Computed values

Fe5Pt2 (C2/m) by PBEsol+SOC → magnetic moment 1.98 μB/atom
Co<sub>6</sub>PtPd (Cm, #8) by PBEsol → density of states within about 0.4 eV of the Fermi level 1.115 states/eV per atom, spin polarisation near the Fermi level -62.50 %, largest spin moment on one atom 1.787 μB
TiSi (titanium monosilicide) (Cmmm, #65) by PBEsol → calculated band gap 0.00 eV [measured: TiSi (Pnma): band gap 0 eV (metallic, no gap)]
Zr<sub>4</sub>HfCrN<sub>6</sub> (C2/m, #12) by MACE-MPA-0 (machine-learned potential) → lowest optical phonon at the zone centre (negative if imaginary) 102.4 cm⁻¹
CsAgZnSe<sub>2</sub> (Cmme, #67) by HSE06 → calculated band gap 2.74 eV
SrRh<sub>2</sub>S<sub>6</sub> (P-31m, #162) by WC → density of states within about 0.2 eV of the Fermi level 0.433 states/eV per atom
MgZn2F6 (P-31m) by PBEsol → static dielectric constant 7.1
Y3LuS4Te2 (P-1), P-1 order with 43% unlike pairs by PET-OMAD-S+D3(BJ) (machine-learned potential) → volume 27.5 Å³/atom